formula & space group & method & remark & formation energy [eV/atom] \\
\hline
Ge7Si & Cm & HSE06 & - & 0.01 \\
Ca2NH & R-3m, #166 & RPA@r2SCAN & - & -0.84 \\
Ba2TlAlO5 & Imma, #74 & SCAN+rVV10 & doubtful: it includes the strain energy of another functional's geometry & -2.60 \\
Bi4P2S3 & P-3m1, #164 & r2SCAN+rVV10 & - & -0.21 \\